Calculated properties

At the HSE06 hybrid DFT level, a Si atom (bonded to 3 Si at 2.33 to 2.35 Å; 2.5 Å from the defect's centre; 3.3 Å into the Si from the interface) at a Si vacancy (charge +1; spin moment 1 μB; 4.8 Å into the Si from the interface) in a stack of Si(001) with an overlayer of SiO2 (model 3) (remark: one small model of the interface) shows a ground-state Si partial charge from intrinsic atomic orbitals of 0.10 e.